formula & case & theory & remark & Zr-91 spin-dipolar hyperfine constant A_dip (A∥ = A_iso + 2A_dip) [MHz] \\
\hline
m-ZrO2 & zirconium vacancy, charge -1, spin 1/2, about C1 symmetry, nucleus: Zr with 7 O at 1.92 to 2.75 Å, 2.75 Å from the atom with the most spin & HSE06 & the state is in doubt; the isotropic part lacks core polarization & 0.09 \\